Crystal, Space group, Functional, Remark, Result, measured
MnSeO4, "Cmcm, No. 63", r²SCAN, -, mass density 4.169 g/cm³; average nearest-neighbor distance 1.727 Å; lattice parameter a 5.574 Å; b 8.351 Å; unit-cell parameter c 6.774 Å; average distance from Se to its 4 nearest neighbors 1.659 Å, "density 4.175 g/cm³ (α, NiSO4 type, X-ray density)"
TaNbWSe2S4, "Cm, No. 8", PBE+D3(BJ), -, mass density 7.218 g/cm³; average nearest-neighbor distance 2.463 Å; lattice parameter a 15.54 Å; b 3.294 Å; unit-cell parameter c 7.126 Å; conventional unit-cell parameter β 110.2 °, -
Ge2HfSi3N8, Pm, GGA-PBEsol, -, mass density 5.116 g/cm³; average nearest-neighbor distance 1.775 Å; lattice parameter a 7.918 Å; b 3.041 Å; unit-cell parameter c 7.951 Å; conventional unit-cell parameter β 118.2 °, -
Al3In3P4As2, Cm, GGA-PBEsol, -, mass density 4.106 g/cm³; average nearest-neighbor distance 2.433 Å; lattice parameter a 15.05 Å; b 4.043 Å; unit-cell parameter c 9.650 Å; conventional unit-cell parameter β 105.6 °, -
Sc2InAlGaN5, "C2/m, No. 12", GGA-PBEsol, -, mass density 5.854 g/cm³; average nearest-neighbor distance 2.156 Å; lattice parameter a 25.30 Å; b 3.105 Å; unit-cell parameter c 5.378 Å; conventional unit-cell parameter β 94.06 °, -
Pb3BaHF7, "Amm2, No. 38", GGA-PBEsol, -, mass density 7.039 g/cm³; average nearest-neighbor distance 2.478 Å; lattice parameter a 4.260 Å; b 8.303 Å; unit-cell parameter c 11.91 Å; average distance from Pb to its 8 nearest neighbors 2.556 Å, -
In2GaAl2AsSb4, "C2, No. 5", r²SCAN, -, mass density 5.051 g/cm³; average nearest-neighbor distance 2.654 Å; lattice parameter a 6.227 Å; b 30.99 Å; unit-cell parameter c 6.236 Å; conventional unit-cell parameter β 90.14 °, -
In9Ga3Se9Te2S, "P31m, No. 157", PBE+D3(BJ), -, mass density 5.385 g/cm³; average nearest-neighbor distance 2.618 Å; lattice parameter a 6.925 Å; unit-cell parameter c 16.64 Å; average distance from S to its 3 nearest neighbors 2.518 Å; average distance from Te to its 3 nearest neighbors 2.810 Å, -
Al8As3PSb4, "R3m, No. 160", GGA-PBEsol, -, mass density 3.874 g/cm³; average nearest-neighbor distance 2.492 Å; lattice parameter a 8.335 Å; unit-cell parameter c 20.49 Å; average distance from As to its 4 nearest neighbors 2.509 Å; average distance from P to its 4 nearest neighbors 2.450 Å, -
Hf4TaNb3Re4, "P2/m, No. 10", GGA-PBEsol, -, mass density 14.74 g/cm³; average nearest-neighbor distance 2.800 Å; lattice parameter a 5.445 Å; b 5.291 Å; unit-cell parameter c 7.504 Å; conventional unit-cell parameter β 90.08 °, -
CdHg3S2Te2, "Cmm2, No. 35", GGA-PBE, -, mass density 6.800 g/cm³; average nearest-neighbor distance 2.676 Å; lattice parameter a 8.939 Å; b 8.940 Å; unit-cell parameter c 6.316 Å; average distance from S to its 4 nearest neighbors 2.643 Å, -
La4O2Se3S, "Pmc2_1, No. 26", GGA-PBEsol, -, mass density 5.873 g/cm³; average nearest-neighbor distance 2.587 Å; lattice parameter a 4.105 Å; b 7.194 Å; unit-cell parameter c 16.40 Å; average distance from S to its 3 nearest neighbors 2.902 Å, -
CsTeO4, "I4_1/amd, No. 141", GGA-PBEsol, -, mass density 4.144 g/cm³; average nearest-neighbor distance 2.035 Å; lattice parameter a 5.925 Å; unit-cell parameter c 14.81 Å; average distance from Te to its 4 nearest neighbors 1.838 Å, -
Ba2F2ICl, "P4mm, No. 99", GGA-PBEsol, -, mass density 4.987 g/cm³; average nearest-neighbor distance 2.879 Å; average distance from I to its 18 nearest neighbors 3.957 Å; average distance from Cl to its 18 nearest neighbors 3.796 Å, -
Sr4Al2TaNbO12, "I4/mmm, No. 139", r²SCAN, -, mass density 5.990 g/cm³; average nearest-neighbor distance 2.083 Å; lattice parameter a 5.561 Å; unit-cell parameter c 15.60 Å; average distance from Nb to its 6 nearest neighbors 1.962 Å; average distance from Ta to its 6 nearest neighbors 1.964 Å, -
KAg2NbS4, "I-42m, No. 121", GGA-PBE, -, mass density 3.801 g/cm³; average nearest-neighbor distance 2.478 Å; average distance from Nb to its 4 nearest neighbors 2.298 Å, -
Pb3Sn2Se5, "C2/m, No. 12", r²SCAN, -, mass density 7.274 g/cm³; average nearest-neighbor distance 3.037 Å; lattice parameter a 14.36 Å; b 4.325 Å; unit-cell parameter c 10.60 Å; conventional unit-cell parameter β 119.5 °, -
Ti2MoWFe8, "P3m1, No. 156", GGA-PBEsol, doubtful, mass density 9.689 g/cm³; average nearest-neighbor distance 2.410 Å; lattice parameter a 4.628 Å; unit-cell parameter c 7.598 Å; average distance from Ti to its 16 nearest neighbors 2.745 Å, -
Pb3Cd3Se2STe3, "Cm, No. 8", GGA-PBE, -, mass density 7.376 g/cm³; average nearest-neighbor distance 2.947 Å; lattice parameter a 7.507 Å; b 12.99 Å; unit-cell parameter c 7.508 Å; conventional unit-cell parameter β 109.6 °, -
La2YNbO7, "Ama2, No. 40", r²SCAN, -, mass density 6.049 g/cm³; average nearest-neighbor distance 2.119 Å; lattice parameter a 7.712 Å; b 7.502 Å; unit-cell parameter c 10.85 Å; average distance from La to its 7 nearest neighbors 2.524 Å, -
Si5C3, "P-43m, No. 215", GGA-PBEsol, -, mass density 2.935 g/cm³; average nearest-neighbor distance 1.986 Å; lattice parameter a 4.639 Å; average distance from C to its 4 nearest neighbors 1.958 Å; average distance from Si to its 4 nearest neighbors 2.047 Å, -
Ba3SrZr4O12, "Pm, No. 6", GGA-PBE, -, mass density 5.896 g/cm³; average nearest-neighbor distance 2.237 Å; lattice parameter a 5.952 Å; b 8.389 Å; unit-cell parameter c 5.958 Å; conventional unit-cell parameter β 90.33 °, -
VMo3N4, "P6_3/mmc, No. 194", GGA-PBEsol, -, mass density 8.643 g/cm³; average nearest-neighbor distance 2.116 Å; lattice parameter a 5.620 Å; unit-cell parameter c 5.546 Å; average distance from V to its 6 nearest neighbors 2.099 Å, -
Sn3GeHf2N8, "Pm, No. 6", GGA-PBE, -, mass density 6.482 g/cm³; average nearest-neighbor distance 1.996 Å; lattice parameter a 8.696 Å; b 3.423 Å; unit-cell parameter c 8.781 Å; conventional unit-cell parameter β 118.4 °, -